When the (F_O + H_i) complex in sapphire (Al2O3) (charge -2, C1 symmetry, local vibrational mode: the highest of 3, an asymmetric Al-H-Al stretch) is calculated with DFT (r2SCAN) (remark: rough, as the stretch pulls hard on its neighbours), the harmonic frequency shift on replacing the defect's hydrogen with deuterium is -722.7 cm⁻¹ and the harmonic H/D frequency ratio with the defect's H replaced by D is 1.401. We ran DFT (r2SCAN) on the (Sc_Si + C_i) complex in 4H-SiC (4H polytype, charge -2, Cs symmetry, local vibrational mode: the highest of 3, mainly a stretch of C-C) and found that its Δω_harm (¹²C→¹³C at defect C) is -27.3 cm⁻¹ and its ¹²C→¹³C isotope shift of the harmonic frequency for one C atom 1.38 Å from the defect's C is -27.8 cm⁻¹. We ran DFT (r2SCAN) on interstitial C next to interstitial H in diamond cubic Si (Fd-3m) (charge +1, Cs symmetry, local vibrational mode: the 3rd highest of 7, a bend or wag of H across its bond to C) and found that its Δω_harm (¹²C→¹³C at defect C) is -3.6 cm⁻¹. When F on O's site next to interstitial F in alpha-quartz SiO2 (P3221) (charge 0, C1 symmetry, local vibrational mode: the highest of 2, mainly a stretch of Si-F, in a phonon gap) is calculated with DFT (r2SCAN) (remark: its lab check passed, but had no case like this), the ²⁸Si→³⁰Si isotope shift of the harmonic frequency for one Si atom 1.58 Å from the defect's F is -10.2 cm⁻¹. We ran DFT (r2SCAN) on Mg on Hf's site next to N on O's site in monoclinic HfO2 (P21/c) (charge +2, at a 3-fold site of O, C1 symmetry, local vibrational mode: the 2nd highest of 2, an asymmetric O-N-O stretch) (remark: its lab check passed, but had no case like this) and found that its Δω_harm (¹⁴N → ¹⁵N at the defect N) is -15.9 cm⁻¹ and its ¹⁶O → ¹⁸O isotope shift of the harmonic frequency for an O atom 1.38 Å from the defect N atom is -15.9 cm⁻¹. We ran DFT (r2SCAN) on the (Ge_Ga + N_i) complex in wurtzite GaN (charge 0, Cs symmetry, local vibrational mode: the 5th highest of 5, in a phonon gap) (remark: its lab check passed, but had no case like this) and found that its Δω_harm (¹⁴N → ¹⁵N at the defect N) is -3.3 cm⁻¹. We ran DFT (r2SCAN) on C on Si's site next to interstitial H in β-Si3N4 (P63/m) (charge -1, Cs symmetry, local vibrational mode: the 3rd highest of 4 found about its light atoms, a bend or wag of H across its bond to C) (remark: the defect has a further local mode, which wasn't calculated) and found that its Δω_harm (¹²C→¹³C at defect C) is -1.1 cm⁻¹.